* gaseous Fe(CO)3(NH3), name: amminetricarbonyliron: binary-encounter-Bethe (BEB) theory on Hartree-Fock orbitals with an ωB97M-V threshold (remark: not checked against measurements; Hartree-Fock's electronic state may differ from DFT's) total electron-impact ionization cross section at 8 eV 0.285 Å², total electron-impact ionization cross section at 10 eV 0.846 Å², total electron-impact ionization cross section at 12 eV 1.33 Å², total electron-impact ionization cross section at 15 eV 2.00 Å², total electron-impact ionization cross section at 20 eV 3.91 Å², total electron-impact ionization cross section at 30 eV 8.09 Å²
* (101) face of alpha-cristobalite SiO2 carrying 4.9 hydroxyls per square nanometre as single silanols, C atom (in C11H13Hf; bonded to 3 H and Hf) of the adsorbed product of the step O-H* + HfCp2Me2 → O-Hf(C5H5)2Me* + CH4, areal coverage of 0.61 per square nanometer: PBEsol ΔSCF on r2SCAN+rVV10 geometries (remark: its lab check passed, but had no case like this; the product may have lower forms) core-level C 1s binding energy (from the vacuum level of the adsorbate-free surface, calibrated to one measured line) 288.94 eV
* glassy InGaZnO4, O atom (neighbours Zn at 1.95 Å (which has 4 O), Ga at 1.96 Å (5 O), Zn at 2.05 Å (5 O), In at 2.13 Å (5 O); 2.54 Å from the defect) at interstitial H (charge -1; as H on metal; nearest metals Zn at 1.7 Å, In at 1.8 Å, Ga at 2.9 Å, Zn at 3.0 Å and In at 3.2 Å): DFT (r2SCAN) (remark: not checked against measurements; a learned potential made the glass; usually not the lowest form at this charge; includes a lasting rearrangement of the glass; without the cell's charged background, about 0.2 eV higher per unit of positive charge; with the core hole its sign may differ) initial-state O 1s binding-energy shift (relative to its element's mean in the defect-free film) -0.53 eV, initial-state O 1s binding-energy shift (relative to the same atom without the defect) -0.46 eV
* aluminium (space group Fm-3m), (111) cleavage with Sc replacing Al atoms at the fracture plane, Γ_Sc = 3.63 nm⁻² (1 per 4 primitive 2D cells), cell charge q = 0, cleaved between atomic planes spaced by 2.30 Å: r2SCAN+rVV10 on r2SCAN geometries (remark: the same calculation in r2SCAN missed its lab check) change in the relaxed work of separation per Sc atom (its segregation energy from the crystal to the new surface, negative if it embrittles) 0.07 eV, relative change in the relaxed work of separation (from the pure crystal's) 2.0 %
* cubic strontium titanium oxide (space group Pm-3m), B_Sr defect: DD-RSH-CAM (remark: this method missed its lab check) transition level above valence band (+1/0) 3.81 eV, transition level below conduction band (+1/0) 0.45 eV
* Ta5Ge3 (space group I4/mcm), r2SCAN-relaxed structure: LAK + Boltzmann transport with a constant mean free path (remark: the same calculation in r2SCAN missed its lab check; the mean Hall coefficient's sign depends on the scattering that is assumed) ordinary weak-field Hall coefficient at 295 K (negative if electron-like) (field along a) 3.72 ×10⁻¹⁰ m³/C, ordinary weak-field Hall coefficient at 295 K (negative if electron-like) (field along c) 32.6 ×10⁻¹⁰ m³/C, ordinary weak-field Hall coefficient at 295 K (negative if electron-like) (averaged over directions) 13.3 ×10⁻¹⁰ m³/C
* dissociative electron ionisation of an isolated RhF(CO)2 molecule into Rh(CO)2⁺, atomic fluorine and 2 outgoing electrons: r2SCAN-D4//ωB97X-D3(BJ) (remark: not checked against measurements; a ground state's spin is unsure) thermochemical threshold energy at 0 K 12.58 eV
* aqueous etching reaction in which HF acts with ethanoic acid to split the Si–N bond of Si(OH)3-N(SiH3)2 (a model cluster for Si3N4), explicit solvation by 3 extra waters, 1 molar etchant in preassociated form, associative channel: ωB97M-V/SMD//B3LYP-D4 (remark: this method missed its lab check) electronic energy of the product complex relative to the separated reactants -98.5 kJ/mol
* Ru(tmm)(CO) adsorbed on Ru/Si-terminated CsCl-type RuSi(110), tmm: trimethylenemethane: rev-vdW-DF2 net Bader charge on the adsorbate -0.79 e, work function change on adsorption (one adsorbate per 0.97 nm²) -0.34 eV, highest harmonic wavenumber of the adsorbate 3104 cm-1
* a 4-layer stack of H-MoTe2 in AbA CaC AcA CbC stacking, sites lettered from the bottom, anions in capitals: rev-vdW-DF2 with spin-orbit coupling (remark: not checked against measurements) valence band maximum relative to the vacuum above (at K) -4.956 eV, share of the valence band maximum on layer 1 from the bottom 49 %, share of the valence band maximum on layer 2 from the bottom 1 %, share of the valence band maximum on layer 3 from the bottom 1 %, share of the valence band maximum on layer 4 from the bottom 49 %, conduction band minimum relative to the vacuum above (at 0.60 of the way from Γ to K) -4.189 eV
* β-Si3N4 (0001) facet functionalized with NH2 at 6.0/nm² and NH at 6.0/nm², surface N atom (bonded to 2 H and 2 Si; donating 2 H bonds to N; 1.4 Å below the adsorbate-free surface's top heavy atom) beside the adsorbed product of the step N-H* + MoF6 → N-MoF5* + HF, areal coverage of 0.67 per square nanometer: r2SCAN ΔSCF on r2SCAN+rVV10 geometries (remark: its lab check passed, but had no case like this; the product may have lower forms) core-level N 1s binding energy (from the vacuum level of the adsorbate-free surface, calibrated to one measured line) 402.97 eV, core-level N 1s binding-energy shift (relative to the substrate's own line) 2.55 eV, initial-state part of the N 1s shift (relative to the substrate's own line) 2.06 eV, final-state (screening) part of the N 1s shift (relative to the substrate's own line) 0.49 eV
* CH2NC(CH2)N on Si-terminated NiSi2(111): RPBE//rev-vdW-DF2 (remark: the same calculation in rev-vdW-DF2 missed its lab check) formation energy (against CH4(g), NH3(g) and H2(g)) 5.67 eV
* NbAs (space group I41md), free-standing 2.36 nm thick (001) film, 16 atomic layers, unlike faces with the top one Nb-terminated, 300 K, current along the less conductive in-plane <100> axis: RPBE on rescaled r2SCAN geometries (remark: not checked against measurements) ballistic conductance per width 6.72 G₀/nm, ballistic conductance per cross-sectional area 0.219 ×10¹⁵ S/m², ratio to the bulk's ballistic conductance per area 4.10, ratio to the bulk's conductivity (at the same constant relaxation time) 2.91, share of the ballistic conductance in the majority spin channel 49 %
* the gas-phase ion-pair formation e⁻ + SnMeBr2 → SnBr2⁻ + CH3⁺ + e⁻: ωB97M-V//ωB97X-D3(BJ) (remark: not checked against measurements) thermochemical threshold energy at 0 K 9.03 eV
* the gas-phase dissociative electron attachment e⁻ + PtBr4 → PtBr3⁻ + Br: CCSD(T)//ωB97X-D3(BJ) (remark: not checked against measurements; a ground state's spin is unsure) thermochemical threshold energy at 0 K -2.71 eV
* A15 Nb3Al (space group Pm-3n): rev-vdW-DF2 volume 17.3 Å³/atom